Calculated properties

hybrid DFT (HSE06) run on Cd1 Se1 [P63mc, No. 186], Cd_i (remark: further charges may be stable) finished: transition level above valence band (+2/+1) = 1.49 eV, transition level below conduction band (+2/+1) = 0.06 eV, transition level above valence band (+1/0) = 1.54 eV, transition level below conduction band (+1/0) = 0.02 eV
r2SCAN+rVV10 run on La3 Sc1 Te6 Y2 [C2/m, No. 12], (0 0 1)-oriented surface, top layer a half-occupied layer of Sc, then Te finished: work function = 3.29 eV
hybrid DFT (HSE06) run on CaLa2Cu2O6 [I4/mmm], (101) surface, ending in CuO over O, from the bulk band edges finished: electron affinity = 2.06 eV
hybrid DFT (HSE06) run on Cs3 O3 Sb1 [P213, No. 198], (1 0 0)-oriented surface, top layer O, then Cs, SbO and O, from the bulk band edges finished: ionization potential = 4.89 eV
DFT (r2SCAN) run on Hf2CuAu [P4mm], (101) surface, ending in Hf over Hf and Au and, on the other side, ending in Cu over Au finished: mean surface energy = 1.99 J/m², mean tensile surface stress averaged over directions = 2.0 N/m
DFT (r2SCAN) run on HfZrO4 [Pc], Al on Hf's site next to Ta on Hf's site, an ordered alloy (remark: some electrons of Al_Hf–Ta_Hf(-4) may be the host's own; Al_Hf–Ta_Hf(-4) may not be converged; some electrons of Ta_Hf(-3) may be the host's own) finished: binding energy (positive if they attract) (Al_Hf(-1) + Ta_Hf(-3) → Al_Hf–Ta_Hf(-4)) = -0.20 eV
hybrid DFT (HSE06) run on β-Ga2O3, Al_Ga-Ga_i complex finished: transition level above valence band (+3/+1) = 3.63 eV, transition level below conduction band (+3/+1) = 0.55 eV
r2SCAN with HSE06 band edges run on rhombohedral Al4C3 [R-3m], Ti on Al's site, site 6c at 0 0 0.13 (remark: further charges may be stable) finished: unpaired electrons (charge +1) = 0.00, unpaired electrons (charge 0) = 1
r2SCAN with HSE06 band edges run on Be1 Na2 O4 Si1 [P21/c, No. 14], Si_Be, in the growth regime where the defect forms most readily (remark: further charges may be stable) finished: formation energy with Fermi level at valence band top (charge +2) = -5.86 eV, formation energy with Fermi level at valence band top (charge +1) = -1.18 eV, formation energy with Fermi level at valence band top (charge 0) = 3.27 eV
hybrid DFT (HSE06) run on 2H-MoSe2, F_Se finished: zero phonon line (electron capture at charge +1) = 0.81 eV, relaxation energy (electron capture at charge +1) = 0.34 eV, mean phonon energy (electron capture at charge +1) = 16 meV, lower bound on the Huang Rhys factor (electron capture at charge +1) = 21.6, classical barrier to nonradiative capture (electron capture at charge +1) = 0.16 eV, emission peak if radiative (electron capture at charge +1) = 0.47 eV
DFT (r2SCAN) run on Dy1 Ge2 Pt2 [P4/nmm, No. 129], (1 0 0)-oriented surface, top layer Dy1 Ge2 Pt2, then Dy1 Ge2 Pt2 finished: work function = 4.24 eV
hybrid DFT (HSE06) run on C12H40As2Mn3N8S8 [P-1] finished: theoretical layer band gap = 2.55 eV